At the DFT-r2SCAN level, an O atom (neighbours Zn at 1.91 Å (which has 3 O), In at 2.00 Å (4 O), In at 2.13 Å (5 O); 2.77 Å from the defect) at an O vacancy holding one H (charge +1; as H on metal; the missing O was bonded to 1 In, 1 Ga and 2 Zn; nearest metals Ga at 1.9 Å, Zn at 2.4 Å, Zn at 2.5 Å, In at 2.8 Å and Ga at 3.3 Å) in amorphous InGaZnO4 (cooled at 270 K/ps) (remark: not checked against measurements; a learned potential made the glass; without the cell's charged background, about 0.2 eV higher per unit of positive charge; with the core hole its sign may differ) shows an O 1s XPS binding energy shift (initial-state approximation) referenced to the mean of all O sites in the defect-free film of 0.15 eV and an O 1s binding energy shift without final-state effects, relative to the same atom in the absence of the defect of 0.82 eV.